First-principles data

[r2SCAN+rVV10//rev-vdW-DF2] reaction MoO2(acac)2(g) + 1/2 N2O(g) → Mo(s) + 7/2 CH3CHO(g) + 3 CO(g) + 1/2 N2(g), acac: acetylacetonate (remark: this method missed its lab check, putting depositions too far uphill): ZPE-uncorrected reaction energy (electronic energies only) = 6.04 eV, ΔG at 200 °C with each gas at 1 bar = 1.17 eV, ΔG at 300 °C with each gas at 1 bar = 0.26 eV, ΔG at 400 °C with each gas at 1 bar = -0.64 eV